crystal  symmetry  system  method  remark  result
low-density amorphous InGaZnO4 (4.75 g/cm³)  -  O atom (bonded to 2 In and 1 Ga; 2.73 Å from the defect) at interstitial H (charge +1; as a hydroxyl; nearest metals Ga at 2.4 Å, Zn at 2.6 Å, Ga at 3.2 Å, In at 3.2 Å and Ga at 3.4 Å)  DFT (r2SCAN)  such values missed their lab check; a learned potential made the glass; includes a lasting rearrangement of the glass  C_Q(¹⁷O) 5.27 MHz; asymmetry ηQ of the quadrupole coupling tensor 0.54
cubic Ru1 Ti1  Pm-3m  Ru diffusion via vacancies, self-diffusion, element-rich limits from the pure elements or the onset of spontaneous vacancy formation, other compounds neglected  DFT (r2SCAN)  this method missed its lab check; an upper bound; diffusion in real samples may be far faster  activation energy of diffusion with equilibrium vacancies, Ru-rich 7.19 eV; activation energy of diffusion with equilibrium vacancies, Ti-rich 5.50 eV
aqueous conversion of [La(C3H2O4)(H2O)8]⁺ (capped square antiprismatic, singlet, ligand bound by 1 carboxyl O) to [La(C3H2O4)(H2O)7]⁺ (square antiprismatic, singlet, ligand bound by 1 carboxyl O)  -  balanced by liquid water; ligand, in any protonation state: malonate  r²SCAN-D4/SMD//B3LYP-D4 with no outer waters  not checked against measurements  standard Gibbs free energy change at 25 °C -2.7 kJ/mol
adsorbate-free Ru (0001) facet  -  Cl atom (in C10H10ClHf; bonded to Hf, and to Ru of the surface) of reacted HfCp2Cl2 (split into C10H10ClHf (on Ru) and Cl (on Ru)), 0.99 nm⁻² coverage  r²SCAN ΔSCF on r²SCAN+rVV10 geometries  its lab check passed, but had no case like this; other products may be lower  binding energy Eb of the chlorine 2p3/2 level with respect to the Fermi energy after calibration to one experimental line 198.99 eV
scission of surface-bound WO(C2H4)Cl3 into surface-bound WOCl3 and C2H4 on W(110)  -  -  harmonic transition-state theory on rev-vdW-DF2  this method missed its lab check on barriers; a bond is so stretched that an adsorbate may be little more than its pieces; the barrier may be far too high, as the path may not begin at the reactant's lowest pose; only an estimate, as no saddle converged  base-10 logarithm of the forward reaction rate constant in s⁻¹ at 200 °C 1.3; base-10 logarithm of the forward reaction rate constant in s⁻¹ at 300 °C 3.8; base-10 logarithm of the forward reaction rate constant in s⁻¹ at 400 °C 5.6
cubic Mo  Im-3m  N–vacancy complex, vacancies in thermal equilibrium, N2 partial pressure of 1 bar, neglecting compound formation  DFT (r2SCAN)  not checked against measurements  log₁₀ solubility of N (N/host atomic ratio) at 100 °C -26.4; log₁₀ solubility of N (N/host atomic ratio) at 400 °C -16.3; log₁₀ solubility of N (N/host atomic ratio) at 800 °C -11.5
tetragonal (P42/nmc) ZrO2 doped with 12.5 at.% Ti (cation basis)  -  no applied stress, one SQS realization with cell contents Zr28Ti4O64  r²SCAN+rVV10  -  average transverse effective charge Z*T of Ti 5.30 e; average transverse effective charge Z*T of Zr 5.47 e; average transverse effective charge Z*T of O -2.72 e
O vacancy in a stack of amorphous Al2O3 sandwiched between Mo(110) electrodes, with an excess of 6.2 O per nm²  -  1.2 Å from the outermost electrode layer at interface 2, site with 1 Al + 3 Mo nearest neighbours, areal density 8.9×10¹³ cm⁻²  DFT (r2SCAN)  one site in one model; only its sign was checked against measurements  change in electron barrier height, ΔΦB,n (positive = higher EWF) -0.06 eV
non-crystalline In–Ga–Zn oxide with [In]:[Ga]:[Zn] = 3:1:2  -  In atom (with a share of the trapped electrons; neighbours O at 2.07, 2.22 and 2.39 Å; nearest metal Zn at 2.75 Å; 1.7 Å from the defect) at an O vacancy (charge 0; the missing O was bonded to 1 In, 2 Ga and 1 Zn; nearest metals In at 1.7 Å, Ga at 2.0 Å, Zn at 2.1 Å, Ga at 2.2 Å and In at 3.7 Å)  LAK ΔSCF on r²SCAN geometries  not checked against measurements; a learned potential made the glass; it may ionize in a larger cell  indium 3d core-level binding energy minus its mean value in the film without defects -0.66 eV
the reaction CH2C(O)CHC(CH2)O* → CH2CCHC(CH2)O* + O* on Si-terminated PtSi(011) (axes b < a < c)  -  -  rev-vdW-DF2  the barrier may be too low, as DFT didn't follow the whole path  C-O separation at the saddle point for the dissociating bond 2.30 angstrom; abs(ν_imag) at the TS, rigid slab 189 cm-1; net Bader charge on the adsorbate in the activated complex -2.17 e; ZPVE correction to the forward barrier height -0.12 eV
Ni/1H-MoTe2 free-standing monolayer with one Te2 double vacancy, both Te atoms of a column removed (one Ni atom)  -  -  r²SCAN+rVV10  not checked against measurements  permeation barrier across the sheet, referenced to the landing site 0.61 eV
reaction CpH* → (Cp)* + H* on Si-terminated tetragonal MoSi2(112)  -  -  optB88-vdW//rev-vdW-DF2  the same calculation in rev-vdW-DF2 missed its lab check  reaction barrier measured from the adsorbed reactant 1.20 eV; TS energy vs. gas-phase reactant -0.65 eV
V_O plus 2 N replacing 2 neighboring O, near the a-Al2O3/a-InGaZn4O7 heterointerface  -  a-Al2O3 side of interface 1, d = 0.1 Å  HISS  one site in one model; the defect moves or rebonds away from this site; includes a wider rearrangement of the stack; the same calculation in HSE06 missed its lab check  (+4/+3) charge transition level above the a-InGaZn4O7 VBM 1.87 eV; (+3/0) charge transition level above the a-InGaZn4O7 VBM 2.47 eV
Co at the coincidence-site interface formed by Ru(0001) and WC-structure TaN(0001) with N termination  -  1 solute per 1.01 nm², 16:13 surface unit cell match, twist angle 13.9°, TaN strain 2.2% and 2.2%  DFT (r2SCAN)  not checked against measurements; an idealized interface, with no sites tried inside the TaN; the fracture surfaces are metastable  surface segregation energy, substitutional solute in bulk Ru to the Ru fracture surface, negative if bound -0.41 eV
vacancy-compensated Mg-doped Pca2₁ Hf0.5Zr0.5O2, Mg on 3.12% of cation sites and vacancies on 1.56% of O sites  -  (001) epitaxial film, biaxial strain of -3%, alloy modelled by one Zr16Hf15MgO63 SQS, spatially uniform switching via a tetragonal structure  r²SCAN+rVV10  -  mean anion shift relative to the cation sublattice 0.579 angstrom; path-averaged dynamical charge of the anion -2.06 e
AbA CaC AbA CaC AbA-stacked 5-layer WSe2  -  registry given bottom first, anions in caps  HSE06 on r²SCAN+rVV10 geometries  not checked against measurements  theoretical bandgap 1.64 eV
third transition state in the aqueous cleavage of the Si-Si bond of SiH(OSiH3)2-SiH3 (a cluster model of silicon's native oxide) by HF  -  3 further explicit waters, etchant at 1 mol/L, associative path; at this point: 2 H transfers  B3LYP-D4/C-PCM  -  distance between the central Si and the leaving Si 4.071 angstrom; imaginary-mode frequency νi (magnitude) 263 cm-1
aqueous [Fe(CN)6]³⁻  -  octahedral, doublet, ligand bound by 6 C; ligand, in any protonation state: cyanide  B3LYP-D4/C-PCM with no outer waters  a species' energy may be somewhat high, as it was relaxed in another filling of its open shell  vibrational zero-point energy 128.9 kJ/mol; number of atoms coordinated to Fe 6
gas-phase reaction AsMe2(SiH3) → AsMe2 + SiH3  -  -  ωB97M(2)//PBE0-D3(BJ)  -  bond dissociation enthalpy at 298 K 269.0 kJ/mol
amorphous HfO2 sandwiched between two Pt(111) electrodes  -  O atom (bonded to 2 Hf at 2.06 to 2.07 Å and 1 Pt at 2.21 Å; 2.3 Å into the amorphous HfO2 from the electrode's outer plane) in a stack  LAK ΔSCF on r²SCAN geometries  atoms' shifts narrowly missed their lab check; one small model of the interface; the stack has a lower, rebuilt form; the oxide's binding energies are probably too high  binding energy of the oxygen 1s core level from the Fermi energy, calibrated using one experimental line 529.08 eV
porous carbon-doped oxide (SiCOH) with a methyl-to-silicon ratio of 2:3 (Si27C18O45H54 supercell)  -  reaction Si-O + HF → Si-F + H-O of one molecule with one Si-O bond, one bond chosen as representative, 1.62 Å long, coordination 3 O + 1 C at the attacked Si and 2 Si at the leaving O, angle at that O 139°  PBE0-D3(BJ) on r²SCAN+rVV10 geometries  barely checked against measurements; the glass is a bond-switching model; probably about 0.2 eV too low, to judge by coupled cluster on molecules; the highest of 2 saddles  energy of the transition state with respect to the separated reactants (free molecule and glass) 1.05 eV; ΔE‡ relative to the molecule's lowest minimum beside the bond 1.50 eV
orthorhombic Ag1 Ca1  Cmcm  at the r2SCAN equilibrium geometry, lattice constants ordered a < c < b  r²SCAN+SOC  -  (ρ₀λ)_a, constant mean free path 17.8 ×10⁻¹⁶ Ω m²; ρλ along the b axis at constant λ 15.6 ×10⁻¹⁶ Ω m²; c-axis ρ₀λ figure of merit in the constant-mean-free-path approximation 10.2 ×10⁻¹⁶ Ω m²; resistivity × mean free path (constant MFP, based on direction-averaged conductivity) 13.7 ×10⁻¹⁶ Ω m²
polar orthorhombic (Pca2_1) ZrO2, Ge on 6.25% of cation sites, uncompensated O vacancies on 3.12% of O sites  -  no applied stress, one SQS realization with cell contents Zr30Ge2O62  hybrid DFT (HSE06)  not checked against measurements  a-axis length 5.289 angstrom; b-axis length 5.050 angstrom; cell length c 5.113 angstrom
cubic Al1 Pt1  P2_13  free-standing (111) nanofilm (thickness 0.56 nm), 8 atomic planes, asymmetric terminations, upper face ending in Pt and truncated 0.87 Å above the next Al plane, 300 K, conduction in the [10-1] direction, site-projected within atomic spheres  DFT (r2SCAN)  -  G_layer/G_total (ballistic, layer 1 from the top, Pt) 8.1 %; G_layer/G_total (ballistic, layer 2 from the top, Al) 5.1 %; G_layer/G_total (ballistic, layer 3 from the top, Pt) 26.0 %; G_layer/G_total (ballistic, layer 4 from the top, Al) 1.1 %; G_layer/G_total (ballistic, layer 5 from the top, Pt) 13.8 %; G_layer/G_total (ballistic, layer 6 from the top, Al) 5.3 %
initially bare TiN(100), after replacing 5.6 N per nm² by 3 Cl each  -  reaction N(surface) + 3/2 Cl2(g) → 3 Cl(surface) + 1/2 N2(g), 0.71 nm² cell  r²SCAN+rVV10  not checked against measurements; a rebuilt layer, which a real surface needn't reach  cumulative average reaction energy up to this coverage, starting from zero -4.16 eV
Rh(111) surface with an adatom  -  reaction Rh* + 2 HCl(g) + 3 CO(g) → RhCl2(CO)3(g) + H2(g) at the added Rh atom (originally bonded to 3 Rh), surface unit cell of 1.55 nm²  RPBE//r²SCAN+rVV10  not checked against measurements; its electronic state is in doubt; r2SCAN+rVV10's magnetism here may be an artefact  overall reaction energy, normalized per atom removed -2.17 eV
elementary step SiBr2N(CH3)2* + * → N(CH3)2* + SiBr2* on Si-terminated Mo3Si(110)  -  -  rev-vdW-DF2  this method missed its lab check  reaction barrier measured from the adsorbed reactant 0.60 eV
YPd  Cmcm  r2SCAN structure, axes a < c < b  r²SCAN+SOC  -  vF (Fermi-surface average) 5.74 ×10⁵ m/s
NH2* on Al/Co-terminated CoAl(110)  -  0.91 nm² surface supercell  rev-vdW-DF2  -  φ (coverage 1.1 nm⁻²) 4.56 eV; average Bader charge per adsorbate at a coverage of 1.1 nm⁻² -0.66 e; φ (coverage 4.4 nm⁻²) 3.58 eV; average Bader charge per adsorbate at a coverage of 4.4 nm⁻² -0.69 e; φ (coverage 8.8 nm⁻²) 2.68 eV; average Bader charge per adsorbate at a coverage of 8.8 nm⁻² -0.70 e
Ga atom inserted into amorphous SiBCN containing 8% H  -  averaged over cells with only the lowest-energy site of each counted  HSE06 on r²SCAN geometries  not checked against measurements; the glass is a bond-switching model; the guest binds to a flaw of the glass in some cells; a charge between them is left out, as it didn't stay on the guest  (+/3+) charge transition level above the VBM 0.61 eV
N on O's site in amorphous In-Ga oxide (In:Ga = 1:5)  -  charge 0, with N bonded to Ga at 1.90 Å, Ga at 1.90 Å, In at 2.19 Å  DFT (r2SCAN)  a learned potential made the glass  Bader charge on that N atom -1.16 e
P6₃mc phase of GaN with 1.39% of its nitrogen atoms replaced by germanium (6.1×10²⁰ cm⁻³)  -  neutral dopants arranged periodically, fixed undoped r2SCAN cell, without spin-orbit interaction  DFT (r2SCAN)  not checked against measurements  shift of the valence band maximum on doping, referenced to the host atomic cores -0.061 eV; spectral weight retained by the valence band edge 76 %; atom-projected weight of Ge at the valence band edge EV 0.7 %; minority-minus-majority spin splitting of the valence band maximum (VBM) 0.011 eV; ΔE_CBM (doped minus undoped, host cores aligned) 0.054 eV; spectral weight PKm(k) of the conduction band edge state 96 %